Calculated properties

CuGdO3 (Pnma), absolute temperature 600 K by DFT (r2SCAN) -> κ-weighted median phonon group velocity for transport along the most conductive direction 2.4 km s⁻¹, median phonon lifetime (heat-carrying modes, κ_max direction) 5.7 ps
HfCuKSe2S (Cmcm), absolute temperature 300 K by DFT (r2SCAN) -> v_median of heat carriers along the axis of smallest κ 1.4 km s⁻¹, median relaxation time of heat-carrying phonons along the lowest-κ direction 16 ps
GdRbTe4 (P4/nbm), absolute temperature 300 K by r2SCAN+rVV10 -> v_median of heat carriers along the axis of smallest κ 0.90 km s⁻¹, median relaxation time of heat-carrying phonons along the lowest-κ direction 14 ps
FeCaO2Cl (C2/m), absolute temperature 600 K by r2SCAN+U -> κ-weighted median phonon group velocity for transport along the most conductive direction 2.3 km s⁻¹, median phonon lifetime (heat-carrying modes, κ_max direction) 2.2 ps
Sr2CuO2Br2 (I4/mmm), at 300 K by r2SCAN+rVV10 -> κ-weighted median phonon group velocity for transport along the most conductive direction 2.0 km s⁻¹, median phonon lifetime (heat-carrying modes, κ_max direction) 6.1 ps
Sr2Zn2O2TeSe (P3m1), at 300 K by DFT (r2SCAN) -> v_median of heat carriers along the axis of smallest κ 1.8 km s⁻¹, median relaxation time of heat-carrying phonons along the lowest-κ direction 16 ps
potassium nickel(IV) periodate (P312), absolute temperature 600 K by DFT (r2SCAN) -> v_median of heat carriers along the axis of smallest κ 1.8 km s⁻¹, median relaxation time of heat-carrying phonons along the lowest-κ direction 6.0 ps
SrPdSe2O6 (C2/c), absolute temperature 300 K by DFT (r2SCAN) -> κ-weighted median phonon group velocity for transport along the most conductive direction 1.7 km s⁻¹, median phonon lifetime (heat-carrying modes, κ_max direction) 4.9 ps
Al5As3Se3 (Pmm2), absolute temperature 600 K by DFT (r2SCAN) -> v_median of heat carriers along the axis of smallest κ 1.6 km s⁻¹, median relaxation time of heat-carrying phonons along the lowest-κ direction 25 ps
Cu3Ba2O5 (Cmmm), absolute temperature 300 K by DFT (r2SCAN) -> κ-weighted median phonon group velocity for transport along the most conductive direction 2.3 km s⁻¹, median phonon lifetime (heat-carrying modes, κ_max direction) 5.9 ps
PdAgF3 (P21/m), absolute temperature 300 K by DFT (r2SCAN) -> κ-weighted median phonon group velocity for transport along the most conductive direction 1.7 km s⁻¹, median phonon lifetime (heat-carrying modes, κ_max direction) 1.4 ps
TiCuLa2S5 (Cmc21), absolute temperature 300 K by DFT (r2SCAN) -> v_median of heat carriers along the axis of smallest κ 1.9 km s⁻¹, median relaxation time of heat-carrying phonons along the lowest-κ direction 19 ps